| formula | space group | theory | effective mass of electrons [m_e] |
|---|---|---|---|
| Na2UO4 | Pbam | r2SCAN | 13.00 |
| As2 Cs1 Cu3 Na2 | R-3m | r2SCAN | 0.19 |